CuGaSi₂O₆ (R3), under 20 GPa / TASK (remark: doubtful) / hole mass (harmonic mean over directions): 4.549 m_e
TaSn₄S₈Se₂ (P3m1) / DFT-HSE06 / density of states within about 0.4 eV of the Fermi level: 0.117 states/eV per atom